Calculated properties

| Formula | Symmetry | Case | Theory | Remark | Result |
|---|---|---|---|---|---|
| BaGaAsO | No. 186 | - | r²SCAN | - | formation energy from the elements -1.8 eV/atom |
| CaSnTe2 | No. 123 | - | r2SCAN+rVV10 | has imaginary modes; without LO-TO splitting | maximum zone-center phonon frequency (no LO-TO splitting) 171 cm⁻¹ |
| BaZr(BO3)2 | No. 167 | - | r²SCAN | - | optical dielectric constant 3.27; ionic contribution to the dielectric constant 9.23; refr. index 1.81; birefringence magnitude 0.142; optical reflectivity at photon energies below E_g 0.083; electronic dipole polarizability 13.5 Å³ per formula unit |
| NiS2O6F2 | No. 147 | - | r2SCAN+U+rVV10 | - | convex hull distance ΔE_hull 0.0 meV per atom; mass per unit volume 3.08 g/cc |
| Sc2Te3 | R-3 | - | r2SCAN + spin-orbit coupling | The undoped crystal's own electrons and holes change the coefficient by 10 μV/K or more up to 10¹⁸ per cm³ at 300 K, up to 10¹⁹ at 600 K and up to 10²⁰ at 900 K, and the second set's often at heavier doping and lower temperature too. Those values hang on the gap, and on giving electrons and holes the same relaxation time. r2SCAN usually makes a gap too narrow. HSE06 gives these bands a gap of 0.56 eV | intrinsic electrical conductivity in the a direction divided by the relaxation time at room temperature 0.097 ×10¹⁸ per Ω m s; intrinsic electrical conductivity in the a direction divided by the relaxation time at 600 K 1.5 ×10¹⁸ per Ω m s; intrinsic electrical conductivity in the a direction divided by the relaxation time at 900 K 4.4 ×10¹⁸ per Ω m s; c-axis electrical conductivity per relaxation time σ/τ of the undoped material at room temperature 0.046 ×10¹⁸ per Ω m s; c-axis electrical conductivity per relaxation time σ/τ of the undoped material at 600 K 0.98 ×10¹⁸ per Ω m s; c-axis electrical conductivity per relaxation time σ/τ of the undoped material at 900 K 3.1 ×10¹⁸ per Ω m s |
| Ba2SnS3F2 | No. 62 | - | r²SCAN | without LO-TO splitting | maximum zone-center phonon frequency (no LO-TO splitting) 420 cm⁻¹ |
| Cu2HgSnSe4 | No. 31 | - | r2SCAN+rVV10 | - | rms atomic displacement of copper per Cartesian direction at 298 K 0.144 angstrom; rms atomic displacement of mercury per Cartesian direction at 298 K 0.160 angstrom; rms atomic displacement of tin per Cartesian direction at 298 K 0.110 angstrom; rms atomic displacement of selenium per Cartesian direction at 298 K 0.118 angstrom |
| ThAu2Si2 | No. 139 | - | r2SCAN + spin-orbit coupling | The undoped crystal's own electrons and holes change the coefficient by 10 μV/K or more up to 10²¹ per cm³ at 300 K, up to 10²¹ at 600 K and up to 10²¹ at 900 K, and the second set's often at heavier doping and lower temperature too. Those values, of which some even have their sign reversed, hang on the overlap, and on giving electrons and holes the same relaxation time. r2SCAN can close a real gap | intrinsic electrical conductivity in the a direction divided by the relaxation time at room temperature 390 ×10¹⁸ per Ω m s; intrinsic electrical conductivity in the a direction divided by the relaxation time at 600 K 380 ×10¹⁸ per Ω m s; intrinsic electrical conductivity in the a direction divided by the relaxation time at 900 K 370 ×10¹⁸ per Ω m s; c-axis electrical conductivity per relaxation time σ/τ of the undoped material at room temperature 230 ×10¹⁸ per Ω m s; c-axis electrical conductivity per relaxation time σ/τ of the undoped material at 600 K 230 ×10¹⁸ per Ω m s; c-axis electrical conductivity per relaxation time σ/τ of the undoped material at 900 K 230 ×10¹⁸ per Ω m s |
| ordered GaSb0.5P0.5 | No. 115 | evaluated at temperature T = 600 K | r2SCAN+rVV10 | - | phonon thermal conductivity (κ_ph) 12 W/(m K); isotope-pure lattice thermal conductivity (LTC) 13 W/(m K); lattice thermal conductivity including grain-boundary scattering (100 nm grains) 6.1 W/(m K); lattice thermal diffusivity (D_lat) 7.3 mm²/s; isochoric volumetric heat capacity 1.69 MJ/(m³ K); heat-capacity-weighted anharmonic phonon linewidth as a percentage of frequency 1.7 |
| SrBiO2(NO3) | Cm | - | r²SCAN | signs depend on the cell's orientation | e31 coefficient 0.01 C m⁻²; e32 coefficient -0.12 C m⁻²; e33 coefficient -0.19 C m⁻²; e35 coefficient 0.02 C m⁻² |
| DyCrTeO6 | No. 163 | - | r2SCAN+U | - | shortest Te–O bond length 1.93 angstrom; shortest Cr–O bond length 1.99 angstrom; shortest Dy–O bond length 2.30 angstrom |
| Ta5Al3C | No. 193 | - | PBEsol + spin-orbit coupling | - | phonon energy ħω below which 50% of the resistivity ρ(77 K) arises 13 meV |
| Al8C3N4 | No. 166 | - | r²SCAN | - | α_a (300 K) 3.5 ×10⁻⁶ K⁻¹; thermal expansion coefficient along the b axis at room temperature 3.5 ×10⁻⁶ K⁻¹; linear thermal expansion coefficient along the c axis at room temperature 5.9 ×10⁻⁶ K⁻¹ |
| BiSiTe3 | No. 148 | - | r2SCAN+rVV10 | - | average second-order on-site IFC of Bi atoms 76 N/m; average second-order on-site IFC of Si atoms 199 N/m; average second-order on-site IFC of Te atoms 89 N/m |
| Cs2UO2Se2 | C2/m | at 300 K | r2SCAN+rVV10 | - | v_median of heat carriers along the axis of smallest κ 1.0 km/s; median τ of heat-carrying phonons along the direction of lowest κ 13 ps |
| Pr3UO6Cl3 | No. 176 | - | r²SCAN | - | r.m.s. amplitude of thermal vibration of Pr along the c-axis at T = 298 K 0.077 angstrom; root-mean-square displacement of praseodymium perpendicular to the c axis at 298 K 0.080 angstrom; r.m.s. amplitude of thermal vibration of U along the c-axis at T = 298 K 0.055 angstrom; root-mean-square displacement of uranium perpendicular to the c axis at 298 K 0.072 angstrom; r.m.s. amplitude of thermal vibration of O along the c-axis at T = 298 K 0.081 angstrom; root-mean-square displacement of oxygen perpendicular to the c axis at 298 K 0.089 angstrom |